Crystal, Symmetry, Theory, Result
MgZr3, Pmmn, r²SCAN, shortest Zr–Zr bond length 3.11 Å; Mg–Zr nearest-neighbor distance 3.14 Å
Ca2MgPt2, No. 15, r²SCAN, ΔHf -0.93 eV/atom
BaNi9P5, No. 194, r²SCAN, Ni–P nearest-neighbor distance 2.14 Å; Ba–P nearest-neighbor distance 3.34 Å
LaMgAg4In2, R-3m, r²SCAN, principal EFG component Vzz at the La site -0.85 ×10²¹ V/m²; La-site field-gradient asymmetry parameter 0.00; La quadrupolar coupling constant CQ (absolute value) 4.23 MHz; maximum lanthanum nuclear quadrupole resonance (NQR) frequency 0.906 MHz; principal EFG component Vzz at the Mg site 0.44 ×10²¹ V/m²; Mg-site field-gradient asymmetry parameter 0.00
MnRhPt2, Cmmm, r²SCAN, Fermi-level density of states 0.68 per eV per atom
Pd14ScTa, No. 123, r²SCAN, mean atomic volume 15.2 A^3/atom
EuCl3·6H2O, No. 13, r2SCAN+rVV10, average net Bader charge per Eu atom 2.23 e; average net Bader charge per O atom -1.24 e; average net Bader charge per H atom 0.62 e; average net Bader charge per Cl atom -0.73 e
Co2Pd, No. 139, r²SCAN, free-carrier plasma frequency 6.25 eV; rms band velocity at the Fermi level 5.40 ×10⁵ m/s; electrical resistivity times electron MFP 8.57 ×10⁻¹⁶ Ω m²; minimum plasma energy ħω_p 6.08 eV; highest plasma frequency ωp in any direction 6.57 eV; ρ × λ (best axis) 8.45 ×10⁻¹⁶ Ω m²
BiHfTi4, No. 12, r²SCAN, Fermi-level density of states g(EF) in the presence of SOC 0.65 per eV per atom
FeNb4Ni, No. 124, r²SCAN, ρλ along the worst axis 15.2 ×10⁻¹⁶ Ω m²; current spin polarization 28 %
Mo4O24P5, No. 9, r2SCAN+U, electron effective mass me* at 12° from the (001) normal 15 mₑ; electron effective mass along b 24 mₑ; effective electron mass at 12° to the a direction 39 mₑ
Au2Mg5Rh, No. 55, r²SCAN, Rh 4d projected DOS at the Fermi level (states/eV per Rh atom) 0.43; Au 5d projected DOS at the Fermi level (states/eV per Au atom) 0.034
Ca3Au2Sn3, Cmcm, r²SCAN, "ε″ (interband, 0.5 eV) 22; ε″ (interband, 0.75 eV) 20; ε″ (interband, 1 eV) 18; ε″ (interband, 1.25 eV) 16; ε″ (interband, 1.5 eV) 16; ε″ (interband, 2 eV) 20"
Hf2NTiZr, No. 123, r²SCAN, mean atomic volume 17.3 A^3/atom
AuLa3Zn2, No. 123, r²SCAN, La 5d projected DOS at the Fermi level (states/eV per La atom) 1.17; La 4f projected DOS at the Fermi level (states/eV per La atom) 0.12; Au 5d projected DOS at the Fermi level (states/eV per Au atom) 0.068; Zn 3d projected DOS at the Fermi level (states/eV per Zn atom) 0.018
C14H16N14Zn, No. 12, r2SCAN+rVV10, elastic stiffness constant C46 -2.1 GPa
Ga6IrNi5, No. 12, r²SCAN, volume-normalized absorption cross section of a small nanosphere in water (400–700 nm) 20 μm²/μm³; volume-normalized absorption cross section of a small nanosphere in water (700–1350 nm) 8.0 μm²/μm³
Au3FeTi8, No. 123, r²SCAN, "ε″ (interband, 0.5 eV) 52; ε″ (interband, 0.75 eV) 42; ε″ (interband, 1 eV) 34; ε″ (interband, 1.25 eV) 31; ε″ (interband, 1.5 eV) 33; ε″ (interband, 2 eV) 31"
LuNa2O8PW, No. 73, r²SCAN, principal EFG component Vzz at the Na site -1.63 ×10²¹ V/m²; Na-site field-gradient asymmetry parameter 0.44; Na quadrupolar coupling constant CQ (absolute value) 4.10 MHz; maximum sodium nuclear quadrupole resonance (NQR) frequency 2.12 MHz; principal EFG component Vzz at the Lu site 7.51 ×10²¹ V/m²; Lu-site field-gradient asymmetry parameter 0.88
AuCu2Sc, No. 59, r²SCAN, Sc 3d PDOS per atom integrated over occupied states 2.0; DOS-weighted average of E − EF over occupied Sc 3d states -2.53 eV; Cu 3d PDOS per atom integrated over occupied states 9.7; DOS-weighted average of E − EF over occupied Cu 3d states -2.96 eV; Au 5d PDOS per atom integrated over occupied states 9.6; DOS-weighted average of E − EF over occupied Au 5d states -5.37 eV
Br2Cl5Cu2Tl3, No. 139, r2SCAN+U+rVV10, DOS-weighted average of E − EF over occupied Br 4p states -1.86 eV; Cl 3p PDOS per atom integrated over occupied states 5.5; DOS-weighted average of E − EF over occupied Cl 3p states -2.55 eV
Ag2S4SiSr, No. 23, r²SCAN, principal EFG component Vzz at the Ag site 11.9 ×10²¹ V/m²; Ag-site field-gradient asymmetry parameter 0.95; principal EFG component Vzz at the Sr site -3.40 ×10²¹ V/m²; Sr-site field-gradient asymmetry parameter 0.14; Sr quadrupolar coupling constant CQ (absolute value) 25.1 MHz; maximum strontium nuclear quadrupole resonance (NQR) frequency 4.18 MHz
CoMn4N2Zn, No. 187, r²SCAN, Bader volume averaged over Mn sites 10.3 Å3; Bader volume averaged over Co sites 14.4 Å3; Bader volume averaged over Zn sites 15.7 Å3; Bader volume averaged over N sites 9.6 Å3
MgCd2NpO6, P21/c, r2SCAN+U, mean atomic volume 12.3 A^3/atom
Ca3N3Os, No. 63, HSE, calculated bandgap energy 0.30 eV
Na2Mg2WO6, C2/m, r²SCAN, W 5d PDOS per atom integrated over occupied states 3.0; occupied W 5d band centre relative to the VBM -4.09 eV; O 2p PDOS per atom integrated over occupied states 5.2; occupied O 2p band centre relative to the VBM -1.84 eV
Cs2F12LiMo3, No. 166, r2SCAN+U, spin splitting between the valence band edges 2.68 eV; energy of the other spin channel's band edge above the conduction band minimum 0.02 eV
Br3La6Si7, No. 59, r²SCAN, Fermi-level density of states 0.25 per eV per atom
cotunnite-type MnF2, Pnma, r2SCAN + SOC, magnetocrystalline anisotropy energy per unit volume 0.27 MJ/m³; MAE 0.054 meV per magnetic atom
barringerite (Fe2P), -, r²SCAN, free-carrier plasma frequency 2.10 eV; rms band velocity at the Fermi level 2.09 ×10⁵ m/s; electrical resistivity times electron MFP 28.1 ×10⁻¹⁶ Ω m²; minimum plasma energy ħω_p 1.87 eV; highest plasma frequency ωp in any direction 2.21 eV; ρ × λ (best axis) 27.1 ×10⁻¹⁶ Ω m²
CuSn8Y4, No. 25, r²SCAN, unscreened Drude plasma frequency ħω_p 4.01 eV; smallest eigenvalue of the unscreened plasma frequency tensor 2.10 eV; lowest plasmon energy 13.73 eV; quasi-static Q_LSPR (−ε1/ε2) at 633 nm 0.07; percentage of solar radiation absorbed by an opaque slab 39 %; VLT (10 nm film) 23 %
As3Ca2Mo3, No. 187, r²SCAN, B0 79 GPa